Simulation summary

According to B3LYP-D4/C-PCM with 12 explicit outer waters, [BF₄]⁻(aq) (tetrahedral, singlet) has an average B–F bond length of 1.410 Å, a number of hydrogen bonds donated to outer-sphere water molecules of 0.00 and a number of HOH···solute hydrogen bonds from the outer waters of 4.